formula & space group & method & remark & ΔE$_{mix}$ vs. P-43m Au$_{3}$VSe$_{4}$ and P-43m Ag$_{3}$VSe$_{4}$ [meV per atom] \\
\hline
tetragonal AgAu$_{2}$VSe$_{4}$ & P-42m & GGA-PBEsol & doubtful: the cell and its end members may not have kept one structure & -0.078 \\
Ag2AuVSe4 & P-42m & TPSSh & doubtful: it includes the strain energy of another functional's geometry & -2.578 \\